Computed values

## CuCoF4 in Cmmm, #65
r²SCAN+U results
magnitude of the Co quadrupole coupling constant: 93.5 MHz
frequency of the uppermost Co NQR line: 19.7 MHz

## Pr2Cr3Co14 in R-3m, #166
DFT (r2SCAN) results
local magnetic moment on Pr excluding 4f moments: -0.19 Bohr magnetons

## NiSe2Br in C2/m
r²SCAN+rVV10 results
Im ε_inter at ħω = 0.5 eV: 12
Im ε_inter at ħω = 0.75 eV: 15
Im ε_inter at ħω = 1 eV: 15
Im ε_inter at ħω = 1.25 eV: 18
Im ε_inter at ħω = 1.5 eV: 20
Im ε_inter at ħω = 2 eV: 15

## TlYGeS4 in P21/m, #11
hybrid DFT (HSE06) results
calculated minimum direct energy gap: 2.90 eV
calculated band gap including spin-orbit coupling: 2.81 eV
calculated minimum direct band gap with spin-orbit coupling: 2.83 eV

## Mn3(AsO4)2 in P21/c
r²SCAN+U results
electron effective mass m*: 0.39 m0

## Y3Rh9Si2Bi3 in P-62m
DFT (r2SCAN) results
unscreened Drude plasma frequency ħω_p: 3.44 eV
lowest bare plasma energy over all polarisations: 1.45 eV
ħω of the lowest plasmon: 17.76 eV
localized surface plasmon resonance quality factor −ε1/ε2 at 633 nm: 0.03
solar absorptance of an opaque sample: 43 %
visible light transmittance of a 10 nm film: 24 %

## Nb2Rh3Zn in P4/mmm, #123
DFT (r2SCAN) results
bulk modulus B: 218 GPa

## KAg(NO3)2 in P21/c, #14
DFT (r2SCAN) results
mean K Bader volume: 19.6 Å³
mean Ag Bader volume: 18.9 Å³
mean N Bader volume: 5.4 Å³
mean O Bader volume: 14.3 Å³

## C12H6Br2Cu2FeN8 in C2/c, #15
r²SCAN+rVV10 shifted to the HSE06 gap results
calculated offset of the absorption onset above the band gap: 0.18 eV
lowest photon energy with direct absorption coefficient α_dir ≥ 10 μm⁻¹: 2.81 eV
linear absorption coefficient (direct transitions, 589 nm): 0.00 per μm
photovoltaic efficiency limit of a 0.5 μm film from direct optical transitions: 11.7 %

## C16H11AgN4O3 in P-1, #2
r²SCAN+rVV10 results
principal EFG component Vzz at the Ag site: -20.8 ×10²¹ V/m²
η of the EFG at Ag: 0.19

## Y4Ir2Zn in R-3m, #166
DFT (r2SCAN) results
yttrium 4d occupation number per atom: 2.2
yttrium 4d band centre (filled states only, Fermi level at zero): -2.17 eV
iridium 5d occupation number per atom: 8.1
iridium 5d band centre (filled states only, Fermi level at zero): -2.61 eV
zinc 3d occupation number per atom: 9.9
zinc 3d band centre (filled states only, Fermi level at zero): -7.45 eV

## YRhBi in P-62m
DFT (r2SCAN) results
Im ε_inter at ħω = 3 eV: 18
Im ε_inter at ħω = 5 eV: 11